Calculated properties

cubic nickel sulfide (NiS$_{2}$) (Pa$\bar{3}$), at the lattice parameters of AgS$_{2}$
functional: DFT-LDA
magnetic moment: 0.0 μB/atom